First-principles data

When N-site Se (next to 2 Ti and 2 Zr) in ZrTi2N4 [Cmcm] (site fraction 1/24) is calculated with HSE06 (remark: doubtful: it includes the strain energy of another functional's geometry), the ΔE_sub is 2.2 eV.
When Al substituting for Ni in HfNi2Si2 [I4/mmm] (1 in 10) is calculated with r²SCAN, the ΔE_sub is 1.0 eV.
We ran SevenNet-l3i5 (machine-learned potential) on Ga-site Ni in SrGaSi [P-6m2] (site fraction 1/8) and found that its ΔE_sub is -0.3 eV.
We ran PBEsol on Ag substituting for Zn (site 1 of 3) in ZnSe [R3m] (1 in 12) and found that its ΔE_sub is 1.9 eV.
We ran r²SCAN on Pb-site Bi in BaCaPb [Pnma] (site fraction 1/8) and found that its ΔE_sub is -0.4 eV.
We ran HSE06 on Sc-site In in YScPd [P31m] (site fraction 1/9) and found that its ΔE_sub is -0.9 eV.
When Lu-site Rh in LuTaO4 [P2/c] (site fraction 1/4) is calculated with r²SCAN, the ΔE_sub is 8.6 eV.
When Sb substituting for Se (site 5 of 6) in TaW3S2Se6 [Pm] (1 in 12) is calculated with rVV10, the ΔE_sub is 1.9 eV.
We ran PET-MAD-S 1.6 (machine-learned potential) on Y substituting for Ba (18-fold site) in Ba3Ga5 [P63/mmc] (1 in 12) and found that its ΔE_sub is 1.3 eV.
When Ta-site W in Ta3Mn [Pm-3n] (site fraction 1/24) is calculated with PET-OMAD-S (machine-learned potential), the ΔE_sub is 0.1 eV.
When Bi substituting for Zr in MgZr3N [Pm-3m] (1 in 24) is calculated with PBEsol, the ΔE_sub is 2.9 eV.
We ran PBEsol on Sn substituting for Hf (site 5 of 5) in Hf5Se7Te3 [P3m1] (1 in 15) (remark: doubtful: it includes the strain energy of another functional's geometry) and found that its ΔE_sub is 3.1 eV.